Simulation summary

With rev-vdW-DF2, we obtain for the CH3N(CH3)CHC(CH2)O–NiSi(010) adsorption system (nickel/silicon surface termination, Miller indices in the b < a < c setting) a total net Bader charge summed over the adsorbate atoms of -1.38 e, a ΔΦ upon adsorption (1 adsorbate per 1.16 nm²) of -1.24 eV and a largest harmonic frequency of the adsorbed species of 3081 cm⁻¹.
Calculations on the rupture of the Zr–N bond of ZrF3-NH2 (a molecular model of the oxidised surface of zirconium nitride) by the HF2⁻ anion in water (3 additional explicit water molecules, 1 M etchant, pathway in which the metal first binds the incoming group) with LC-ωPBE-D3(BJ)/SMD//B3LYP-D4 (remark: this method missed its lab check; the change with temperature is unreliable; the metal has fewer neighbors than in many solids, so may react far more easily than its film; the metal may hold too few waters; ωB97M-V's barriers on metals are below measured ones) yield a common logarithm of the transition-state theory (TST) rate per bond per second in 1 molar etchant at 80 °C of 5.8.
Calculations on F + Al(C2H5)3 → HF + Al(CH3CH)(C2H5)2 (abstraction, gas phase) with PBE0-D3(BJ)//ωB97X-D3(BJ) yield an enthalpy of reaction at 298 K of -176.2 kJ/mol.
With PBE0-D3(BJ)//ωB97X-D3(BJ), we obtain for the gas-phase silylation TaH3Cp2 + Si2H6 → TaH2(SiH3)Cp2 + SiH4 (remark: not checked against measurements) a 298 K activation enthalpy for the singlet channel measured from the separated-reactant asymptote of 165.9 kJ/mol.